First-principles data

Formula  Symmetry  Theory  Remark  Energy of mixing from WV3Se8 and WMo3Se8 in the Cm structure [meV/atom]
WV2MoSe8  Cm  LDA  doubtful: it includes the strain energy of another functional's geometry  -3.933